Simulation summary

the study of a defect (r²SCAN+rVV10, against HSE06's band edges) predicts that a H interstitial defect (H_{i}) in mercury beryllium telluride (HgBe4Te5) (I-4m2, #119) has an E_f(defect) at EF = (EV + EC)/2 for the most favorable chemical potentials of 1.71 eV.
r²SCAN+rVV10 predicts that strontium beryllium antimonide (Sr2BeSb2) (Pnma, #62) has a ΔHf of -0.91 eV per atom.